Mg interstitial in a-Zn2SiO4, in the 0 charge state, mean over the most stable site of each cell / DFT-r2SCAN (remark: this method missed its lab check; a learned potential made the glass; charge or spin leaves the guest in some cells) / minimum interatomic distance to Mg: 1.99 Å
GaAs (gallium arsenide) [F-43m, No. 216], Ga-site Mg at the Ga-core Frank partial dislocation of vacancy character, 1/3⟨111⟩ partial dislocation, line along ⟨110⟩, fault in the (111) plane, core configuration of lowest energy found, periodic images of the defect 16.0 Å apart along the line / DFT-r2SCAN / shortest interatomic distance to Mg at the core in charge state -1: 2.59 Å / Löwdin atomic charge of Mg at the dislocation core (defect charge state -1): 1.41 e / distance of the lowest-energy site from the dislocation core centre, charge state -1: 5.4 Å / excess Voronoi volume of its most stable site in the clean dislocation core, for charge state -1: 13.6 %
borosilicate glass with 4 B per 15 Si and one extra Mg atom, in the 0 charge state, mean over the most stable site of each cell / DFT-r2SCAN (remark: this method missed its lab check; the glass is a bond-switching model) / minimum interatomic distance to Mg: 1.91 Å